Computed values

LaRh$_6$Sn$_3$Si (P-6m2) was studied in DFT (r2SCAN), where its σ$_{abs}$/V for a small spherical nanoparticle in water at λ = 400–700 nm equals 15 μm²/μm³ and its σ$_{abs}$/V for a small spherical nanoparticle in water at λ = 700–1350 nm equals 4.5 μm²/μm³. CaPt$_3$B (P-6m2) was studied in DFT (r2SCAN), where its σ$_{abs}$/V for a small spherical nanoparticle in water at λ = 400–700 nm equals 13 μm²/μm³ and its σ$_{abs}$/V for a small spherical nanoparticle in water at λ = 700–1350 nm equals 3.6 μm²/μm³. Within DFT (r2SCAN), Mg$_{12}$In$_3$Bi (P4/mmm) is found to have a σ$_{abs}$/V for a small spherical nanoparticle in water at λ = 400–700 nm of 8.5 μm²/μm³ and a σ$_{abs}$/V for a small spherical nanoparticle in water at λ = 700–1350 nm of 2.5 μm²/μm³. Within DFT (r2SCAN), Zr$_5$Ga$_2$C$_3$ (R-3m) is found to have a σ$_{abs}$/V for a small spherical nanoparticle in water at λ = 400–700 nm of 15 μm²/μm³ and a σ$_{abs}$/V for a small spherical nanoparticle in water at λ = 700–1350 nm of 6.1 μm²/μm³. Ho$_2$Pt (Pnma) was studied in DFT (r2SCAN), where its σ$_{abs}$/V for a small spherical nanoparticle in water at λ = 400–700 nm equals 21 μm²/μm³ and its σ$_{abs}$/V for a small spherical nanoparticle in water at λ = 700–1350 nm equals 7.5 μm²/μm³. Within DFT (r2SCAN), Sc$_2$Pd$_5$Ag (Pbam) is found to have a σ$_{abs}$/V for a small spherical nanoparticle in water at λ = 400–700 nm of 8.7 μm²/μm³ and a σ$_{abs}$/V for a small spherical nanoparticle in water at λ = 700–1350 nm of 2.0 μm²/μm³. La$_4$Bi$_2$SbAs (P2/m) was studied in r2SCAN+rVV10, where its σ$_{abs}$/V for a small spherical nanoparticle in water at λ = 400–700 nm equals 11 μm²/μm³ and its σ$_{abs}$/V for a small spherical nanoparticle in water at λ = 700–1350 nm equals 5.0 μm²/μm³. AgTe$_2$Se$_3$ (I4/mmm) was studied in r2SCAN+rVV10, where its σ$_{abs}$/V for a small spherical nanoparticle in water at λ = 400–700 nm equals 7.4 μm²/μm³ and its σ$_{abs}$/V for a small spherical nanoparticle in water at λ = 700–1350 nm equals 2.4 μm²/μm³. Y5Pd4Si6 (Immm) was studied in DFT (r2SCAN), where its σ$_{abs}$/V for a small spherical nanoparticle in water at λ = 400–700 nm equals 13 μm²/μm³ and its σ$_{abs}$/V for a small spherical nanoparticle in water at λ = 700–1350 nm equals 5.4 μm²/μm³. Within DFT (r2SCAN), La$_5$Au$_3$Al$_{17}$ (I4mm) is found to have a σ$_{abs}$/V for a small spherical nanoparticle in water at λ = 400–700 nm of 13 μm²/μm³ and a σ$_{abs}$/V for a small spherical nanoparticle in water at λ = 700–1350 nm of 4.4 μm²/μm³. Within r2SCAN+rVV10, La$_2$YInN (P4/mmm) is found to have a σ$_{abs}$/V for a small spherical nanoparticle in water at λ = 400–700 nm of 20 μm²/μm³ and a σ$_{abs}$/V for a small spherical nanoparticle in water at λ = 700–1350 nm of 4.1 μm²/μm³. Within DFT (r2SCAN), La$_2$Pd$_2$GeP (P-6m2) is found to have a σ$_{abs}$/V for a small spherical nanoparticle in water at λ = 400–700 nm of 17 μm²/μm³ and a σ$_{abs}$/V for a small spherical nanoparticle in water at λ = 700–1350 nm of 7.3 μm²/μm³. Within DFT (r2SCAN), V$_{12}$WGe$_3$ (Pmmm) is found to have a σ$_{abs}$/V for a small spherical nanoparticle in water at λ = 400–700 nm of 11 μm²/μm³ and a σ$_{abs}$/V for a small spherical nanoparticle in water at λ = 700–1350 nm of 3.3 μm²/μm³. SrAgZn2In (Imm2) was studied in DFT (r2SCAN), where its σ$_{abs}$/V for a small spherical nanoparticle in water at λ = 400–700 nm equals 27 μm²/μm³ and its σ$_{abs}$/V for a small spherical nanoparticle in water at λ = 700–1350 nm equals 3.7 μm²/μm³. Within DFT (r2SCAN), Sr$_2$Pd$_3$GeSb$_4$ (P-4m2) is found to have a σ$_{abs}$/V for a small spherical nanoparticle in water at λ = 400–700 nm of 18 μm²/μm³ and a σ$_{abs}$/V for a small spherical nanoparticle in water at λ = 700–1350 nm of 8.1 μm²/μm³. Within DFT (r2SCAN), Rh$_2$PdAl$_8$ (P-1) is found to have a σ$_{abs}$/V for a small spherical nanoparticle in water at λ = 400–700 nm of 15 μm²/μm³ and a σ$_{abs}$/V for a small spherical nanoparticle in water at λ = 700–1350 nm of 5.7 μm²/μm³. Hf$_2$V$_2$GeSi (P4mm) was studied in DFT (r2SCAN), where its σ$_{abs}$/V for a small spherical nanoparticle in water at λ = 400–700 nm equals 13 μm²/μm³ and its σ$_{abs}$/V for a small spherical nanoparticle in water at λ = 700–1350 nm equals 4.5 μm²/μm³. Mo$_2$Pd$_3$ (I4/mmm) was studied in DFT (r2SCAN), where its σ$_{abs}$/V for a small spherical nanoparticle in water at λ = 400–700 nm equals 11 μm²/μm³ and its σ$_{abs}$/V for a small spherical nanoparticle in water at λ = 700–1350 nm equals 2.8 μm²/μm³. Within DFT (r2SCAN), TaNb2B4 (Immm) is found to have a σ$_{abs}$/V for a small spherical nanoparticle in water at λ = 400–700 nm of 14 μm²/μm³ and a σ$_{abs}$/V for a small spherical nanoparticle in water at λ = 700–1350 nm of 5.5 μm²/μm³. Y4PtZn (F-43m) was studied in DFT (r2SCAN), where its σ$_{abs}$/V for a small spherical nanoparticle in water at λ = 400–700 nm equals 18 μm²/μm³ and its σ$_{abs}$/V for a small spherical nanoparticle in water at λ = 700–1350 nm equals 5.7 μm²/μm³. Y6GaSi2 (Immm) was studied in DFT (r2SCAN), where its σ$_{abs}$/V for a small spherical nanoparticle in water at λ = 400–700 nm equals 16 μm²/μm³ and its σ$_{abs}$/V for a small spherical nanoparticle in water at λ = 700–1350 nm equals 4.9 μm²/μm³. Within DFT (r2SCAN), U$_2$Co$_2$Sn (P4/mbm) is found to have a σ$_{abs}$/V for a small spherical nanoparticle in water at λ = 400–700 nm of 12 μm²/μm³ and a σ$_{abs}$/V for a small spherical nanoparticle in water at λ = 700–1350 nm of 4.2 μm²/μm³. ScV$_2$Ru$_3$ (P4/mmm) was studied in DFT (r2SCAN), where its σ$_{abs}$/V for a small spherical nanoparticle in water at λ = 400–700 nm equals 7.0 μm²/μm³ and its σ$_{abs}$/V for a small spherical nanoparticle in water at λ = 700–1350 nm equals 2.9 μm²/μm³. Within DFT (r2SCAN), Zr$_2$Pd$_3$Al (P6$_3$/mmc) is found to have a σ$_{abs}$/V for a small spherical nanoparticle in water at λ = 400–700 nm of 16 μm²/μm³ and a σ$_{abs}$/V for a small spherical nanoparticle in water at λ = 700–1350 nm of 4.4 μm²/μm³.